First-principles data

With r²SCAN, we obtain for Pd₄SiP (space group Pnma) a permittivity at 633 nm (ε1) of 0.96 and a permittivity at 633 nm (ε2) of 19. With r²SCAN, we obtain for ThCr2Si2-type NdCo₂P₂ a permittivity at 633 nm (ε1) of 2.3 and a permittivity at 633 nm (ε2) of 12. With r²SCAN, we obtain for fluorite-type DyH₂ a permittivity at 633 nm (ε1) of 2.8 and a permittivity at 633 nm (ε2) of 0.34. Calculations on La₂Y₃S₄ (space group C2/m) with r²SCAN yield a permittivity at 633 nm (ε1) of -6.2 and a permittivity at 633 nm (ε2) of 6.3. Calculations on LaScC (space group Pmmn) with r2SCAN+rVV10 yield a permittivity at 633 nm (ε1) of 6.1 and a permittivity at 633 nm (ε2) of 12. Calculations on Hf₂Zn₂Al (space group P4/mbm) with r²SCAN yield a permittivity at 633 nm (ε1) of -1.1 and a permittivity at 633 nm (ε2) of 21. With r²SCAN, we obtain for Hf₆Zn₆O (space group Fd3̄m) a permittivity at 633 nm (ε1) of 3.8 and a permittivity at 633 nm (ε2) of 23. With r²SCAN, we obtain for Li₄Yb₃Ge₂N₆ (space group C2/m) a permittivity at 633 nm (ε1) of 3.7 and a permittivity at 633 nm (ε2) of 2.6.